{"compound": "LaMo2Sn2C", "space_group": "P4/mmm", "method": "r²SCAN", "remark": "without LO-TO splitting", "highest phonon wavenumber at q = 0 (without LO–TO splitting) [cm-1]": 391}
{"compound": "MgBe5S2Te4", "space_group": "P3m1", "method": "r²SCAN", "remark": "without LO-TO splitting", "highest phonon wavenumber at q = 0 (without LO–TO splitting) [cm-1]": 611}
{"compound": "Sr2In2O2Te3", "space_group": "C2/m", "method": "r²SCAN", "remark": "without LO-TO splitting", "highest phonon wavenumber at q = 0 (without LO–TO splitting) [cm-1]": 515}
{"compound": "ordered Cd0.2Hg0.4Zn0.4S", "space_group": "R3m", "method": "Stillinger-Weber (force field)", "remark": "without LO-TO splitting", "highest phonon wavenumber at q = 0 (without LO–TO splitting) [cm-1]": 447}
{"compound": "Sb2SO6", "space_group": "C2/c", "system": "-2.25% biaxial strain in the (010) plane, other dimensions held", "method": "PBEsol", "remark": "without LO-TO splitting", "highest phonon wavenumber at q = 0 (without LO–TO splitting) [cm-1]": 1112}
{"compound": "Mg2BiN", "space_group": "R-3m", "method": "PET-OMat-S (machine-learned potential)", "remark": "without LO-TO splitting", "highest phonon wavenumber at q = 0 (without LO–TO splitting) [cm-1]": 429}
{"compound": "Ca2Rh3As", "space_group": "R-3m", "method": "PBEsol", "remark": "without LO-TO splitting", "highest phonon wavenumber at q = 0 (without LO–TO splitting) [cm-1]": 276}
{"compound": "IrPt", "space_group": "R-3m", "method": "PBEsol", "remark": "without LO-TO splitting", "highest phonon wavenumber at q = 0 (without LO–TO splitting) [cm-1]": 205}
{"compound": "BaB2SiSe6", "space_group": "P1", "method": "PET-MAD-S 1.6 (machine-learned potential)", "remark": "without LO-TO splitting", "highest phonon wavenumber at q = 0 (without LO–TO splitting) [cm-1]": 620}
{"compound": "Zn2Cd3SSe4", "space_group": "Imm2", "system": "+0.75% biaxial strain in the (001) plane", "method": "PET-OMAD-S+D3(BJ) (machine-learned potential)", "remark": "without LO-TO splitting", "highest phonon wavenumber at q = 0 (without LO–TO splitting) [cm-1]": 297}
{"compound": "Li2GeSSe2", "space_group": "Imm2", "method": "r²SCAN", "remark": "without LO-TO splitting", "highest phonon wavenumber at q = 0 (without LO–TO splitting) [cm-1]": 369}
{"compound": "TiMnRhSi", "space_group": "F-43m", "method": "MACE-MPA-0 (machine-learned potential)", "remark": "without LO-TO splitting", "highest phonon wavenumber at q = 0 (without LO–TO splitting) [cm-1]": 322}
{"compound": "Ti2CuGe", "space_group": "P4/mmm", "system": "+0.5% biaxial strain in the (001) plane", "method": "r²SCAN", "remark": "without LO-TO splitting", "highest phonon wavenumber at q = 0 (without LO–TO splitting) [cm-1]": 326}
{"compound": "BaBi2ZrO6", "space_group": "R-3", "system": "at 3 GPa", "method": "r²SCAN", "remark": "without LO-TO splitting", "highest phonon wavenumber at q = 0 (without LO–TO splitting) [cm-1]": 659}
{"compound": "SrPt5", "space_group": "P6/mmm", "method": "HSEsol", "remark": "without LO-TO splitting", "highest phonon wavenumber at q = 0 (without LO–TO splitting) [cm-1]": 222}
{"compound": "PbZnSeTe", "space_group": "Cc", "method": "PBEsol", "remark": "without LO-TO splitting", "highest phonon wavenumber at q = 0 (without LO–TO splitting) [cm-1]": 209}
{"compound": "ordered Cd0.25Zn0.75Se0.5S0.25Te0.25", "space_group": "Cm", "method": "PET-MAD-S 1.6 (machine-learned potential)", "remark": "without LO-TO splitting", "highest phonon wavenumber at q = 0 (without LO–TO splitting) [cm-1]": 270}
{"compound": "Fe3Ge", "space_group": "Pm-3m", "system": "-1.6% biaxial strain in the (001) plane", "method": "PBEsol", "remark": "without LO-TO splitting", "highest phonon wavenumber at q = 0 (without LO–TO splitting) [cm-1]": 295}
{"compound": "ordered GaP0.25As0.5Sb0.25", "space_group": "P-4m2", "method": "PBEsol", "remark": "without LO-TO splitting", "highest phonon wavenumber at q = 0 (without LO–TO splitting) [cm-1]": 336}
{"compound": "LaAgO", "space_group": "P4/nmm", "method": "SevenNet-l3i5 (machine-learned potential)", "remark": "without LO-TO splitting", "highest phonon wavenumber at q = 0 (without LO–TO splitting) [cm-1]": 441}
{"compound": "CoIn2SnBi", "space_group": "P3m1", "method": "PET-OMat-S (machine-learned potential)", "remark": "without LO-TO splitting", "highest phonon wavenumber at q = 0 (without LO–TO splitting) [cm-1]": 185}
{"compound": "Ca3Pt2Au", "space_group": "P4/mmm", "method": "PBEsol", "remark": "without LO-TO splitting", "highest phonon wavenumber at q = 0 (without LO–TO splitting) [cm-1]": 257}
{"compound": "YCu", "space_group": "P63/mmc", "method": "HSE06", "remark": "without LO-TO splitting", "highest phonon wavenumber at q = 0 (without LO–TO splitting) [cm-1]": 274}
{"compound": "VSTe", "space_group": "R-3m", "method": "rVV10", "remark": "without LO-TO splitting", "highest phonon wavenumber at q = 0 (without LO–TO splitting) [cm-1]": 306}
{"compound": "HfAgZn2", "space_group": "Fm-3m", "method": "r²SCAN", "remark": "without LO-TO splitting", "highest phonon wavenumber at q = 0 (without LO–TO splitting) [cm-1]": 187}
{"compound": "ZrVAs", "space_group": "I4/mmm", "method": "HSE06", "remark": "without LO-TO splitting", "highest phonon wavenumber at q = 0 (without LO–TO splitting) [cm-1]": 317}
{"compound": "K3AuC4N4", "space_group": "R3c", "method": "PET-OMat-S (machine-learned potential)", "remark": "without LO-TO splitting", "highest phonon wavenumber at q = 0 (without LO–TO splitting) [cm-1]": 2115}
{"compound": "VWIrPt", "space_group": "Pmmm", "method": "PBEsol", "remark": "without LO-TO splitting", "highest phonon wavenumber at q = 0 (without LO–TO splitting) [cm-1]": 242}
{"compound": "MgYZn2Al", "space_group": "I-4m2", "system": "on the lattice of MgYZn2In", "method": "r²SCAN", "remark": "without LO-TO splitting", "highest phonon wavenumber at q = 0 (without LO–TO splitting) [cm-1]": 272}
{"compound": "In2GeSTe2", "space_group": "P3m1", "method": "SevenNet-0 (machine-learned potential)", "remark": "without LO-TO splitting", "highest phonon wavenumber at q = 0 (without LO–TO splitting) [cm-1]": 183}
{"compound": "Rb2AgTlI4", "space_group": "P2/m", "system": "on the lattice of Rb2KTlI4", "method": "HSE06", "remark": "without LO-TO splitting", "highest phonon wavenumber at q = 0 (without LO–TO splitting) [cm-1]": 126}
{"compound": "Nb2FeMn", "space_group": "Fm-3m", "method": "PBEsol", "remark": "without LO-TO splitting", "highest phonon wavenumber at q = 0 (without LO–TO splitting) [cm-1]": 239}